Calculated properties

r2SCAN molecular dynamics predicts that one impact of a neutral 50 eV Ar atom on clean Si(100)-p(2×2) (buckled dimers) + 13.5 F/nm² (incident at 75° from the normal, on a line that passes 1.42 Å from F 0.9 Å above the top and 1.69 Å from F 0.3 Å above the top, slab at 0 K, depths below the host's highest atom, negative above it) (remark: one trajectory, not a mean) has a kinetic energy of the slab (at 26 fs) of 0.19 eV, a kinetic energy of the slab (at 30.2 fs) of 0.20 eV, a kinetic energy of the slab (at 40.5 fs) of 1.18 eV, a kinetic energy of the slab (at 56.5 fs) of 3.35 eV, a kinetic energy of the slab (at 87.4 fs) of 2.01 eV and a kinetic energy of the slab (at 118.2 fs) of 2.11 eV.

r2SCAN molecular dynamics gives one impact of a neutral 6.8 eV Xe atom on clean Pt(111) (target at 0 K, bombarded at 45° to the normal, line of incidence 0.70 and 1.57 Å from two Pt atoms in the top surface plane, depth zero at the highest host atom, negative on the vacuum side) (remark: one trajectory, not a mean) a kinetic energy of the slab (at 1.3 fs) of 0.00 eV, a kinetic energy of the slab (at 24 fs) of 0.00 eV, a kinetic energy of the slab (at 44.4 fs) of 0.00 eV, a kinetic energy of the slab (at 64.9 fs) of 0.00 eV, a kinetic energy of the slab (at 85.8 fs) of 0.02 eV and a kinetic energy of the slab (at 108.1 fs) of 0.13 eV.

r2SCAN molecular dynamics gives one impact of a neutral 8 eV He atom on clean W(100) (incident at 90° to the surface plane, undeflected path 0.70 and 1.57 Å from W atoms at the top and 1.5 Å below it, respectively, target temperature 0 K, depth increasing inward from the highest host atom) (remark: one trajectory, not a mean) a kinetic energy of the slab (at 19.9 fs) of 0.34 eV, a kinetic energy of the slab (at 23.6 fs) of 0.34 eV, a kinetic energy of the slab (at 30.6 fs) of 0.32 eV, a kinetic energy of the slab (at 37.5 fs) of 0.27 eV, a kinetic energy of the slab (at 44.3 fs) of 0.21 eV and a kinetic energy of the slab (at 51.1 fs) of 0.17 eV.